Calculated properties

Formula; Symmetry; Theory; Remark; Harmonic average of the effective mass of holes over crystal directions [m_0]
TaNbO2I4; Cm, No. 8; TASK; doubtful; 1.368